HSEsol run on CaCuScS3 [P21/m] finished: calculated Eg (direct) = 2.53 eV, density ρ = 3.38 g/cm3